{"compound": "monoclinic Pt2USi2", "space_group": "C2/m", "method": "r2SCAN meta-GGA", "magnitude of the U spin magnetic moment with spin-orbit coupling [μ_B]": 2.17}
{"compound": "tetragonal NpSr2O2N2", "space_group": "I4/mmm", "method": "r2SCAN meta-GGA", "magnitude of the Np spin magnetic moment with spin-orbit coupling [μ_B]": 1.09}